## α-cristobalite SiO₂(101) at a hydroxyl coverage of 4.9 nm⁻² (one OH per silanol Si), reaction Si-O-H* + Ti(OMe)4 → Si-O-Ti(OMe)3* + MeOH (next cycle's ligand exchange; following O-H* + SiCl4 → O-SiCl3* + HCl and then O-SiCl3* + H2O → O-SiCl2(OH)* + HCl and then O-SiCl2(OH)* + H2O → O-SiCl(OH)2* + HCl and then O-SiCl(OH)2* + H2O → O-Si(OH)3* + HCl; the grafted Si is bonded to one O of the surface), simulation cell of area 1.63 nm²
RPBE//r2SCAN+rVV10 results
remark: r2SCAN+rVV10 missed its lab check on barriers
activation barrier (from the adsorbed state): 0.46 eV
transition-state energy (relative to the separated reactants): 0.60 eV
reverse barrier (from the adsorbed products): 0.45 eV
overall barrier (largest rise from any state to a later one, desorption included): 0.60 eV